Compound; Space group; Case; expt.; Functional; Calculated band gap [eV]
Fe2PtPd3Rh2; Pmmm; -; -; DFT (PBEsol); 0.00
dialuminum tritelluride (Al2Te3); I4_1md, no. 109; uniaxial [110] strain of +1.2%; unstrained Al2Te3 (hexagonal, P63mc): band gap = 2.3 eV; DFT (LDA); 1.68